Simulation summary

dissociative attachment process e + NbOCl → Cl + NbO⁻ in the gas phase
functional: ωB97M-V//ωB97X-D3(BJ)
remark: not checked against measurements
Eth (thermochemical, 0 K): 3.41 eV

addition reaction MoOCl4 + H2 → MoH(OH)Cl4 in the gas phase
functional: CCSD(T)//ωB97X-D3(BJ)
remark: not checked against measurements; its basis overbinds saddles with such heavy atoms, so the barrier is probably too low
enthalpy of the singlet transition state relative to the separated reactants at 298 K: 213.8 kJ mol⁻¹

α-cristobalite SiO2(101) surface with 4.9 single silanols/nm², etch step (*O)2TiF2 + H2O(g) → (*O)TiF2(OH) + *OH (H2O breaking the Ti-O back bond; once the site has reacted with 1 HF; Ti in place of the reacting Si atom; the site also has a dative bond to *OH), cell area 1.63 nm²
functional: r²SCAN+rVV10
remark: not checked against measurements
energy of adsorption before reaction (negative = favourable): -0.78 eV
E_rxn (product minus isolated reactants): -0.02 eV

InGaZnO4 (amorphous, low density, 4.75 g/cm³), O atom (bonded to 2 Ga and 1 Zn; 3.43 Å from the defect) at an O vacancy (charge +2; the missing O was bonded to 3 In; nearest metals In at 2.2 Å, In at 2.3 Å, In at 2.6 Å, Ga at 3.3 Å and Zn at 3.7 Å)
functional: r2SCAN meta-GGA
remark: not checked against measurements; a learned potential made the glass; includes a lasting rearrangement of the glass; without the cell's charged background, about 0.2 eV higher per unit of positive charge; with the core hole its sign may differ
initial-state O 1s core-level binding energy shift relative to the O average in the defect-free film: 0.40 eV
ΔEB(O 1s, initial state) with respect to the same site in the defect-free cell: 0.17 eV

SiCl2I2* → SiCl2I* + I* on the Si/Ti-terminated C54-TiSi2(131) surface (lattice parameters a < b < c)
functional: rev-vdW-DF2
remark: this method missed its lab check; it probably has a faster way to split
transition-state energy relative to the gas-phase reactant: -2.65 eV

aqueous silicon–oxygen bond hydrolysis facilitated by 1,2-diaminoethane in the Si(OSiH3)2(CH3)–OSiH3 cluster representing a low-κ organosilicate, extra explicit waters: 3, etchant: 1 M, mechanism: associative
functional: ωB97M-V/C-PCM//B3LYP-D4
remark: this method missed its lab check
relative Gibbs energy of the pre-reactive complex (25 °C, separated reactants as zero): 36.3 kJ mol⁻¹
Gibbs free energy of the first transition state (Si-O bond formation and H transfer) relative to the separated reactants at 25 °C: 60.5 kJ mol⁻¹
G(adduct intermediate) − G(separated reactants) at 25 °C: 45.2 kJ mol⁻¹
G_rel(TS2) at 25 °C (Si–O bond rupture, isolated reactants = 0): 57.2 kJ mol⁻¹
Gibbs free energy of the product complex relative to the separated reactants at 25 °C: 23.4 kJ mol⁻¹

decomposition TiHCl3* → TiCl3* + H* over Al-terminated γ-TiAl(110)
functional: rev-vdW-DF2
d(Ti–H) at the transition state for the bond being cleaved: 2.41 Å
rigid-slab imaginary frequency at the first-order saddle point, given as a positive number: 399 cm⁻¹
Bader charge on the adsorbate in the transition state (net): -1.79 e
zero-point energy correction to the forward activation energy: -0.07 eV

gas-phase reaction InMe2Et → InHMe2 + C2H4
functional: ωB97M(2)//PBE0-D3(BJ)
remark: not checked against measurements
ΔH‡ (298 K), one step: 151.8 kJ mol⁻¹

ferroelectric Pca21-phase ZrO2 with uncompensated V_O (1.56% of O sites), (111) film under -2% biaxial epitaxial strain, Zr32O63 cell
functional: r²SCAN+rVV10
CN_eff(Zr): 6.7
mean Zr bond length: 2.131 Å
CN_eff(O): 3.4
mean O bond length: 2.130 Å

Si(100)-(2×1), with one H on each dimer atom, O atom (in ClMoO2; bonded to Mo; one of 2 alike) of the adsorbed product of the step Si-H* + MoO2Cl2 → Si-MoO2Cl* + HCl, coverage 0.85 per nm²
functional: r²SCAN+rVV10
remark: the product may have lower forms
interatomic distance between bonded O and Mo atoms: 1.69 Å
vertical distance above the highest heavy atom of the adsorbate-free surface: 1.6 Å

amorphous In-Ga oxide (In:Ga = 1:5), Ga atom (bonded to 6 O; 3.60 Å from the defect) at interstitial H (charge -1; as H on metal; nearest metals Ga at 1.7 Å, In at 2.0 Å, Ga at 3.1 Å, Ga at 3.2 Å and Ga at 3.2 Å)
functional: r2SCAN meta-GGA
remark: not checked against measurements; a learned potential made the glass; usually not the lowest form at this charge; includes a lasting rearrangement of the glass; without the cell's charged background, about 0.2 eV higher per unit of positive charge; with the core hole its sign may differ
initial-state Ga 1s core-level binding energy shift relative to the Ga average in the defect-free film: -0.61 eV
ΔEB(Ga 1s, initial state) with respect to the same site in the defect-free cell: -0.21 eV

protonolysis reaction Ga(CH3)3(g) + HCOOH(g) → Ga(HCOO)(CH3)2(g) + CH4(g)
functional: transition-state theory with Eckart tunneling on PBE0-D3(BJ)//ωB97X-D3(BJ)
remark: the same calculation in ωB97M-V missed its lab check on rates; overstated, as the saddle lies below the reactants
decadic logarithm of the reaction rate constant in cm³ per molecule per second at 100 °C in the high-pressure limit: -10.6
decadic logarithm of the reaction rate constant in cm³ per molecule per second at 200 °C in the high-pressure limit: -11.4
decadic logarithm of the reaction rate constant in cm³ per molecule per second at 300 °C in the high-pressure limit: -11.9
decadic logarithm of the reaction rate constant in cm³ per molecule per second at 400 °C in the high-pressure limit: -12.2

amorphous Al2O3 with 7.2×10¹⁴ OH/cm², MoO2Cl2 adsorbed on a full inhibitor layer of ethanol (bound by EtOH + OH* → C2H5O* + H2O; 5.4 per nm²), less one molecule per cell,, surface cell area 1.11 nm²
functional: r²SCAN+rVV10
remark: not checked against measurements; one patch of a glass that a learned potential made; the slab has a lower form
energy of molecular adsorption, with negative values meaning bound: -0.95 eV

gas-phase reaction NHCl2 → NCl2 + H
functional: a collision-limit estimate on ωB97M-V//PBE0-D3(BJ)
remark: not checked against measurements
upper bound on log10(k∞/s⁻¹) at 200 °C: -20.6
upper bound on log10(k∞/s⁻¹) at 300 °C: -14.1
upper bound on log10(k∞/s⁻¹) at 400 °C: -9.5

a-Pd2Si, liquid-quenched
functional: DFT (PBEsol)
remark: a learned potential made the glass
density: 9.29 g cm⁻³
volume change from the P-62m crystal with as many atoms (uncertain by 0.5 points or more): 3.4 %

Si(110)/SiO2 system, Si dangling bond (backed by three Si, a centre of the Pb family) near the interface, 1.0 Å from interface 1 into Si, Fermi energy at the Si VBM, chemical potential from H2 molecules
functional: HISS
remark: one site in one model; not checked against measurements
defect formation energy at charge +1, measured from the H-passivated configuration of the site: 1.08 eV
defect formation energy at charge 0, measured from the H-passivated configuration of the site: 1.24 eV
defect formation energy at charge -1, measured from the H-passivated configuration of the site: 2.50 eV

tetragonal PbZr0.5Ti0.5O3(001) film (space group P4mm) between two short-circuited NiO2-terminated LaNiO3(001) electrodes, 17 cation planes thick, ending in PbO, ordered alloy, cubic perovskite LaNiO3 strained to fit the film, abrupt single-domain model
functional: PBEsol on r²SCAN+rVV10 geometries
remark: not checked against measurements; the electrode is strained by up to 5.1%; sensitive to spin; carriers spilled into the film in r2SCAN+rVV10, so barriers and fields reflect a pinned band edge, not the interface
normal component of the electric field within the film (negative if directed against the polarisation): -3.2 MV/cm

the reaction cyclo[CH2CH2CHCHCH]* → CpH* + H* on Co(0001)
functional: harmonic transition-state theory on optB88-vdW//rev-vdW-DF2
remark: the same calculation in rev-vdW-DF2 missed its lab check on barriers
log10 kf(200 °C) in s⁻¹: 10.2
log10 kf(300 °C) in s⁻¹: 10.7
log10 kf(400 °C) in s⁻¹: 11.1
lg(k_rev/s⁻¹) at 300 °C, site-normalised, unit coverages: 7.3

clean Ge(001)-2×1, strained by −3.0% in its plane, reaction SiH2Cl2(g) → SiHCl2* + H* (dissociative adsorption) at the two atoms of one dimer (bare Ge and bare Ge), 2.41 nm² cell
functional: transition-state theory on HSE06-D3(BJ)//r²SCAN+rVV10
remark: r2SCAN+rVV10 missed its lab check on barriers
base-10 logarithm of the per-site rate (s⁻¹, per free site) of barrier crossing from the gas at 1 Torr and 300 °C: 0.5
base-10 logarithm of the per-site rate (s⁻¹, per free site) of barrier crossing from the gas at 1 Torr and 400 °C: 0.6
base-10 logarithm of the per-site rate (s⁻¹, per free site) of barrier crossing from the gas at 1 Torr and 500 °C: 0.8
log₁₀ of the first-order rate constant for reaction from the adsorbed state, in s⁻¹, at 300 °C: 6.4
log₁₀ of the first-order rate constant for reaction from the adsorbed state, in s⁻¹, at 400 °C: 7.2
log₁₀ of the first-order rate constant for reaction from the adsorbed state, in s⁻¹, at 500 °C: 7.8

silicon carbide in P63mc, sulfur replacing carbon at the silicon-core 90° Shockley partial basal dislocation, 4H polytype, Burgers vector 1/3⟨1-100⟩, line along ⟨11-20⟩, glide plane (0001), core structure: glide set, with the double-period reconstruction, one defect per 12.3 Å of line
functional: dielectric-dependent r²SCAN hybrid on r²SCAN geometries
remark: the same calculation in r2SCAN missed its lab check in Si
Eb to the dislocation (q = +2, Eb > 0 attractive): 1.35 eV

Al-doped rutile TiO2 with 2 Al replacing Ti and 1 O vacancy per 16 formula units, lowest arrangement found, (110) film at 0% biaxial strain, space group Fmm2, the ideal rutile cell's axes a ≤ b
functional: DFT-LDA
remark: not checked against measurements; functionals disagree on whether it's polar; for one orientation of the dopants; undoped rutile TiO2 comes out much too soft; includes local shifts around the defects
mean Ti polar displacement ⟨ua⟩: 0.034 Å
mean polar off-centring of titanium along the b axis: 0.034 Å
average Ti polar off-centering along c: 0.000 Å

wurtzite AlN with In on 8.33% of the cation sites and Lu on 8.33% of the cation sites, stress-free, one quasi-random Al40In4Lu4N48 cell
functional: DFT (PBEsol)
remark: not checked against measurements
lattice parameter a: 3.195 Å
cell length c: 5.085 Å

SrMg in Pm-3m
functional: r2SCAN meta-GGA
lattice parameter a: 4.197 Å

gas-phase reaction HF + SiH(NH2)3 → H2 + SiF(NH2)3, second reactant: a molecular model of a hydride on nitride; surface modeled: silicon nitride
functional: PBE0-D3(BJ)//ωB97X-D3(BJ)
remark: not checked against measurements
ΔrH(298 K): -148.2 kJ mol⁻¹